crystal	space group	functional	density [g/cc]	average nearest-neighbour interatomic distance [angstrom]	unit cell dimension a [angstrom]	c lattice constant [angstrom]	minimum Ge–neighbor distance d_min [angstrom]
GeC	P-6m2	r²SCAN	6.316	2.237	3.057	2.750	2.237